Calculated properties

Q: What does harmonic transition-state theory on rev-vdW-DF2 give for the reaction CH3CH2C(O)CHCCHCHCH* + O* → CH3CHC(O)CHCCHCHCH* + OH* on Ru(0001) (remark: this method missed its lab check on barriers; the barrier may be too low, as DFT didn't follow the whole path)?
A: The common logarithm of the rate constant of the forward reaction in s⁻¹ per site, at 200 °C and unit coverages is 2.0, the common logarithm of the rate constant of the forward reaction in s⁻¹ per site, at 300 °C and unit coverages is 3.8, the common logarithm of the rate constant of the forward reaction in s⁻¹ per site, at 400 °C and unit coverages is 5.2 and the log10 of the reverse rate constant in s⁻¹ at 300 °C, per site at unit coverages is 5.2.

Q: What does harmonic transition-state theory on rev-vdW-DF2 give for the elementary step SiHCl$_3$* + * → SiHCl$_2$* + Cl* on Mo(110) (remark: this method missed its lab check on barriers; the path may rise further; it probably has a faster way to split; only an estimate, as no saddle converged; further bonds break past the saddle)?
A: The log10 of the forward rate coefficient in s⁻¹ at 200 °C is 10.7, the log10 of the forward rate coefficient in s⁻¹ at 300 °C is 11.0, the log10 of the forward rate coefficient in s⁻¹ at 400 °C is 11.2, the log10 of the reverse rate constant in s⁻¹ at 300 °C, per site at unit coverages is -13.7 and the log10 of the reactive sticking coefficient at 300 °C is -0.4.